First-principles data

When the neutral H interstitial (H$_\text{i}$) in CaCuSb (space group P6$_3$/mmc) (24-atom cell, from the pure elements) is calculated with GGA-PBEsol, the defect formation enthalpy ΔH$_f$ is 0.23 eV.
We ran MS-B86bl on Bi substituting for Ge in Sr3GeO5 (space group P-43m) (1 in 4) and found that its calculated maximum bandgap in the neighbourhood of the Fermi energy is 1.534 eV and its calculated E$_{gap}$ (HOMO-LUMO) is 0.639 eV.
We ran r²SCAN+rVV10 on a neutral Sn vacancy defect (Vac$_\text{Sn}$) (site 1 of 3) in TiFe$_6$Sn$_6$ (space group P6/mmm) (39-atom cell, from the pure elements) (remark: not the ground state; doubtful: it includes the strain energy of another functional's geometry) and found that its defect formation enthalpy ΔH$_f$ is 2.27 eV.
When a (110) film of PdSn (about 10 Å thick, with Ge for the outermost Sn) is calculated with HSE, the DOS within ~0.2 eV of E$_F$ is 0.287 states/eV per atom.
We ran GGA-PBEsol on a sheet of Ga$_6$Te$_4$SeS and found that its calculated maximum bandgap in the neighbourhood of the Fermi energy is 1.560 eV and its calculated E$_{gap}$ (HOMO-LUMO) is 1.560 eV.
When La$_2$Ni$_3$Pd$_3$Au (space group Cm) is calculated with r²SCAN, the DOS within ~0.4 eV of E$_F$ is 0.729 states/eV per atom.
We ran SOGGA on a neutral Zr vacancy defect (Vac$_\text{Zr}$) in LiZrNiIn (space group F-43m) (32-atom cell, from the pure elements) and found that its defect formation enthalpy ΔH$_f$ is 2.16 eV.
We ran PBEsol+DMFT on a neutral O interstitial in Sr2CuP2O8 (space group C2/m) (26-atom cell) (remark: not the ground state) and found that its maximum long-time d-shell magnetic moment in the paramagnetic phase is 0.859 μ_B and its max. d-shell μ$_{inst}$ is 0.938 μ_B.
When Ti$_4$Ru$_2$Fe$_4$Ir$_2$ZnGa$_3$ (space group Fmm2) is calculated with MACE-MPA-0 (machine-learned potential), the bulk modulus is 191 GPa.
We ran r²SCAN on a neutral S interstitial in CuSbSnS4 (space group Imma) (28-atom cell) and found that its DOS within ~0.4 eV of E$_F$ is 0.118 states/eV per atom.
We ran WC on Zr$_2$Si (space group I4/mcm) and found that its DOS within ~0.4 eV of E$_F$ is 0.619 states/eV per atom.
When the Cu$_2$GeS$_3$(110) surface (space group Cmc2$_1$) (11.1 Å film) is calculated with r²SCAN+rVV10, the valence band maximum below the vacuum level is 5.27 eV.
When the Ba$_4$SrAu(010) surface (space group P2$_1$/m) (16.7 Å film) is calculated with r²SCAN, the avg. NN distance r$_{NN}$ is 3.452 angstrom, the extent of the slab's atomic coordinates along the surface normal is 16.60 angstrom and the shortest interatomic contact is 3.137 angstrom.
When Cs2PtHgBr6 (space group I4/mmm) is calculated with SCAN+rVV10, the calculated lowest direct bandgap is 1.204 eV.
When GdCu$_2$Ge$_2$ (space group I4/mmm) is calculated with r²SCAN, the calculated band-gap energy is 0.00 eV.
When the (11-20) surface of SrCu2Se2 (space group P-3m1) (8.2 Å film) is calculated with HISS, the calculated band-gap energy is 2.28 eV.
We ran r²SCAN+SOC on the Hf$_3$Zr$_2$C$_5$(110) surface (space group I4/mmm) (9.3 Å film) and found that its DOS within ~0.2 eV of E$_F$ is 0.141 states/eV per atom.
When AgCuGa (space group P-6m2) is calculated with optPBE-vdW, the DOS within ~0.4 eV of E$_F$ is 0.295 states/eV per atom.
When a Ti atom occupying an Y lattice site (Ti$_\text{Y}$) in Y$_4$SiSb$_2$ (space group I-42d) (1 in 16) is calculated with r²SCAN, the lattice constant a is 8.952 angstrom, the c lattice constant is 9.223 angstrom, the mean distance between the dopant and its 9 nearest neighbours is 3.202 angstrom and the ΔV$_{atom}$/V$_{atom}$ is -1.053 %.
We ran HISS on a (110) film of Cr$_4$Al (about 9 Å thick ({310} on the underlying cubic axes)) and found that its DOS within ~0.2 eV of E$_F$ is 0.266 states/eV per atom.
When a neutral N vacancy defect (Vac$_\text{N}$) (site 1 of 2) in Ga$_5$N$_2$PAs$_2$ (space group Cm) (30-atom cell) is calculated with r²SCAN, the average nearest-neighbor outward relaxation at the defect site is -0.087 angstrom and the largest atomic shift in the host crystal is 0.885 angstrom.
When a Cl atom occupying an O lattice site (Cl$_\text{O}$) (site 1 of 4) in KLa$_2$TaO$_6$ (space group C2/m) (1 in 24) is calculated with MS0 (remark: doubtful: it includes the strain energy of another functional's geometry), the energy of substitution is 4.40 eV.
When the Ti$_2$WB$_2$(100) surface (space group P4/mbm) (6.0 Å film) is calculated with LDA (remark: doubtful: it includes the strain energy of another functional's geometry), the surface energy γ is 3.77 J/m2.
We ran PET-OMat-S (machine-learned potential) on the NiTe(100) surface (space group I4/m) (13.6 Å film) and found that its surface energy γ is 0.59 J/m2.
When PtNiCu$_3$ (space group Imm2) is calculated with r²SCAN, the calculated band-gap energy is 0.00 eV.
We ran r²SCAN on a Co atom occupying a Hg lattice site (Co$_\text{Hg}$) in hexagonal HgO (16.7% Co) and found that its calculated E$_{gap}$ (HOMO-LUMO) is 0.107 eV.
When an I atom occupying a Se lattice site (I$_\text{Se}$) (site 3 of 5) in Ti$_3$Se$_5$ (space group P-1) (1 in 20) is calculated with HSE, the energy of substitution is 1.09 eV.
When the MgPb$_2$S$_3$(10-10) surface (space group P-3m1) (13.8 Å film) is calculated with GW (G0W0@PBEsol), the calculated lowest direct bandgap is 1.889 eV.
We ran GGA-PBEsol on the Pt$_2$AuAg$_8$(100) surface (space group C2/m) (7.0 Å film) and found that its workfunction is 5.10 eV.
We ran r²SCAN+D4 on a C atom occupying an O lattice site (C$_\text{O}$) (site 3 of 4) in Ba$_2$LaCu$_3$O$_7$ (space group P4mm) (1 in 28) and found that its energy of substitution is 6.98 eV.
When YWN$_3$ (space group C2/m) is calculated with MS-PBEl, the CBM effective mass is 0.42 m₀.
When Ba substituting for Rb in RbCaH2F (space group P4/mmm) (1 in 6) is calculated with GGA-PBEsol (remark: doubtful), the net magnetic moment of the simulation cell (spin only) is 0.329 μ_B and the maximum atom-resolved spin moment is 0.006 μ_B.